electron-induced fragmentation of a free Ir(PF3) molecule into a singly charged iridium cation, neutral PF3 and 2 outgoing electrons
functional: PBE0-D3(BJ)//ωB97X-D3(BJ)
remark: not checked against measurements; a ground state's spin is unsure
thermochemical threshold energy at 0 K: 11.42 eV

aqueous cleavage of the Si-N bond of Si(OPO(OH)2)(OH)2-NHSiH3 (a cluster model of nitride in phosphoric acid) by HF, 3 further explicit waters, etchant at 1 mol/L, associative path
functional: LC-ωPBE-D3(BJ)/SMD//B3LYP-D4
remark: this method missed its lab check; the change with temperature is unreliable; ωB97M-V's Si-N barriers are far below those from measured etch rates
log10 of the Eyring rate per bond in s⁻¹ (80 °C, 1 mol/L of etchant): 8.6